Simulation summary

Si dangling bond (backed by three N) with added O near the interface of SiO2 on Si3N4, in the amorphous Si3N4, 2.0 Å away from interface 1 | HSE06 hybrid DFT (remark: one site in one model; shallow levels aren't counted; a lower structure may be missing; the defect moves or rebonds away from this site) | energetically favored charge state with the Fermi level at the top of the valence band of amorphous Si3N4 0.00 e | stable charge state at the CBM of amorphous Si3N4 -1 e